With DFT-r2SCAN, we obtain for Cu2AuSi (Pmmm) a worst-axis resistivity scaling figure of merit ρ0 × λ of 10.3 ×10⁻¹⁶ Ω m².
Calculations on CoPd5Cu6 (Immm) with DFT-r2SCAN yield a worst-axis resistivity scaling figure of merit ρ0 × λ of 14.5 ×10⁻¹⁶ Ω m².
With DFT-r2SCAN, we obtain for tetragonal MoPt2Cu (P4/mmm) a worst-axis resistivity scaling figure of merit ρ0 × λ of 10.6 ×10⁻¹⁶ Ω m².
With DFT-r2SCAN, we obtain for orthorhombic Sr2Au6GeSi (Pmmn) a worst-axis resistivity scaling figure of merit ρ0 × λ of 22.6 ×10⁻¹⁶ Ω m².
With DFT-r2SCAN, we obtain for orthorhombic NbNiPd2 (Pmmn) a worst-axis resistivity scaling figure of merit ρ0 × λ of 22.9 ×10⁻¹⁶ Ω m².
Calculations on hexagonal TiRhAs (P-62m) with DFT-r2SCAN yield a worst-axis resistivity scaling figure of merit ρ0 × λ of 39.7 ×10⁻¹⁶ Ω m².
Calculations on monoclinic ZnSc4Se2S (P2/m) with DFT-r2SCAN yield a worst-axis resistivity scaling figure of merit ρ0 × λ of 33.1 ×10⁻¹⁶ Ω m².
Calculations on orthorhombic Y3NiAl2 (Pnma) with DFT-r2SCAN yield a worst-axis resistivity scaling figure of merit ρ0 × λ of 48.5 ×10⁻¹⁶ Ω m² and a transport spin polarisation of 17 %.
Calculations on TiRu3Ga2 (P4/mmm) with DFT-r2SCAN yield a worst-axis resistivity scaling figure of merit ρ0 × λ of 10.2 ×10⁻¹⁶ Ω m².
With DFT-r2SCAN, we obtain for La2Pt4AgZn3 (P-4m2) a worst-axis resistivity scaling figure of merit ρ0 × λ of 17.7 ×10⁻¹⁶ Ω m².
With r2SCAN+rVV10, we obtain for monoclinic K2MnSb2Se6 (C2/m) a worst-axis resistivity scaling figure of merit ρ0 × λ of 367 ×10⁻¹⁶ Ω m² and a transport spin polarisation of -4 %.
With DFT-r2SCAN, we obtain for tetragonal Pt9Al2Sb (P4/mmm) a worst-axis resistivity scaling figure of merit ρ0 × λ of 31.5 ×10⁻¹⁶ Ω m².
With r2SCAN+rVV10, we obtain for monoclinic niobium(IV) telluride a worst-axis resistivity scaling figure of merit ρ0 × λ of 104 ×10⁻¹⁶ Ω m².
With DFT-r2SCAN, we obtain for orthorhombic Y4Pd3Si (Pmm2) a worst-axis resistivity scaling figure of merit ρ0 × λ of 49.5 ×10⁻¹⁶ Ω m².
Calculations on rhombohedral Cs2AcU3O12 (R-3m) with DFT-r2SCAN yield a worst-axis resistivity scaling figure of merit ρ0 × λ of 137 ×10⁻¹⁶ Ω m² and a transport spin polarisation of -99 %.
With DFT-r2SCAN, we obtain for hexagonal Ni2TiSi (P6_3/mmc) a worst-axis resistivity scaling figure of merit ρ0 × λ of 21.8 ×10⁻¹⁶ Ω m².